Calculated properties

| formula | symmetry | system | theory | remark | result |
|---|---|---|---|---|---|
| molybdenum phosphide MoP | #187 | freestanding 0.65 nm thick membrane with (11-20) surface orientation, made, 4 atomic layers, with 5.6 N atoms/nm² adsorbed in an ordered layer on the top face, 300 K, current along [1-100] | RPBE on rescaled r2SCAN geometries | not checked against measurements; functionals differ widely on its moments | ballistic conductance divided by width (Gb/W) 3.04 G₀/nm; ballistic conductance per unit cross-sectional area 0.362 ×10¹⁵ S/m²; ratio of ballistic conductance per cross-sectional area to that of the bulk 0.607; conductivity ratio σ/σ_bulk assuming equal, constant relaxation times 0.201; majority-spin ballistic conductance fraction G_maj/(G_maj + G_min) 45 %; G_bal/G_bal,clean along the same crystal direction 1.00 |
| palladium silicide PdSi | #62 | freestanding 1.84 nm thick membrane with (001) surface orientation, made, 24 atomic layers, both faces Si-terminated and cut 0.73 Å above the next Pd layer, 300 K, current along [010] | PBEsol on rescaled r2SCAN geometries | not checked against measurements | ballistic conductance divided by width (Gb/W) 11.3 G₀/nm; ballistic conductance per unit cross-sectional area 0.479 ×10¹⁵ S/m²; ratio of ballistic conductance per cross-sectional area to that of the bulk 0.960; conductivity ratio σ/σ_bulk assuming equal, constant relaxation times 0.787 |
| MoSi2 | I4/mmm | free-standing 1.19 nm thick (101) film, 12 atomic layers, both faces Si-terminated and cut 0.99 Å above the next Mo layer, with 7.4 F atoms/nm² adsorbed in an ordered layer on the top face, 300 K, current along [010] | r²SCAN | not checked against measurements | ballistic conductance divided by width (Gb/W) 4.33 G₀/nm; ballistic conductance per unit cross-sectional area 0.283 ×10¹⁵ S/m²; ratio of ballistic conductance per cross-sectional area to that of the bulk 2.61; conductivity ratio σ/σ_bulk assuming equal, constant relaxation times 1.84; G_bal/G_bal,clean along the same crystal direction 0.580 |
| intermetallic ScAl | #221 | freestanding 1.18 nm thick membrane with (100) surface orientation, made, 7 atomic layers, both faces Al-terminated, 300 K, current along [011] | RPBE on rescaled r2SCAN geometries | not checked against measurements | width-normalised ballistic conductance for a chemical potential shift of -0.2 eV 7.58 G₀/nm; width-normalised ballistic conductance for a chemical potential shift of -0.1 eV 6.90 G₀/nm; width-normalised ballistic conductance for a chemical potential shift of +0.1 eV 5.94 G₀/nm; width-normalised ballistic conductance for a chemical potential shift of +0.2 eV 5.86 G₀/nm |
| intermetallic Al2Sc | #227 | freestanding 0.65 nm thick membrane with (111) surface orientation, made, 5 atomic layers, both faces Al-terminated and cut 1.64 Å above the next Sc layer, 300 K, current along [10-1] | PBEsol on rescaled r2SCAN geometries | not checked against measurements; very sensitive to the Fermi level | ballistic conductance divided by width (Gb/W) 3.81 G₀/nm; ballistic conductance per unit cross-sectional area 0.452 ×10¹⁵ S/m²; ratio of ballistic conductance per cross-sectional area to that of the bulk 0.831; conductivity ratio σ/σ_bulk assuming equal, constant relaxation times 0.704 |
| intermetallic Al3Hf | #139 | freestanding 1.99 nm thick membrane with (001) surface orientation, made, D022 structure, 9 atomic layers, both faces Al-terminated, 300 K, current along [110] | PBEsol + non-self-consistent spin-orbit coupling on rescaled r2SCAN geometries | not checked against measurements | width-normalised ballistic conductance for a chemical potential shift of -0.2 eV 9.31 G₀/nm; width-normalised ballistic conductance for a chemical potential shift of -0.1 eV 9.20 G₀/nm; width-normalised ballistic conductance for a chemical potential shift of +0.1 eV 9.20 G₀/nm; width-normalised ballistic conductance for a chemical potential shift of +0.2 eV 9.24 G₀/nm |
| intermetallic AuAl2 | #225 | freestanding 0.8 nm thick membrane with (100) surface orientation, made, 5 atomic layers, both faces Al-terminated, 300 K, current along [001] | PBEsol + non-self-consistent spin-orbit coupling on rescaled r2SCAN geometries | not checked against measurements | width-normalised ballistic conductance for a chemical potential shift of -0.2 eV 7.90 G₀/nm; width-normalised ballistic conductance for a chemical potential shift of -0.1 eV 8.79 G₀/nm; width-normalised ballistic conductance for a chemical potential shift of +0.1 eV 8.55 G₀/nm; width-normalised ballistic conductance for a chemical potential shift of +0.2 eV 8.39 G₀/nm |
| OsSi | Pm-3m | free-standing 0.62 nm thick (110) film, 3 atomic layers, 300 K, current along [001] | PBEsol on rescaled r2SCAN geometries | not checked against measurements | ballistic conductance divided by width (Gb/W) 8.25 G₀/nm; ballistic conductance per unit cross-sectional area 1.03 ×10¹⁵ S/m²; ratio of ballistic conductance per cross-sectional area to that of the bulk 2.31; conductivity ratio σ/σ_bulk assuming equal, constant relaxation times 1.07 |